With DFT (r2SCAN), we obtain for Cs2YBiS4 (space group P2/m) a mean distance between the cesium site and the 6 closest atoms of 3.489 angstrom.